Calculated properties

We ran r2SCAN on an H atom (of a hydroxyl; nearest O at 0.975 and 2.00 Å; its O has In at 2.16 Å (which has 6 O), In at 2.20 Å (6 O), In at 2.36 Å (6 O)) at interstitial H (charge +1; as a hydroxyl; nearest metals In at 2.5 Å, Zn at 2.6 Å, In at 2.6 Å, Zn at 2.7 Å and Zn at 2.8 Å) in amorphous multicomponent oxide with In, Ga and Zn cations in a mole ratio of 2:1:3 (remark: such values missed their lab check, which had only other elements; a learned potential made the glass) and found that its ²H quadrupole coupling C_Q (eQV_zz/h) is 0.266 MHz and its electric-field-gradient (EFG) asymmetry η is 0.05.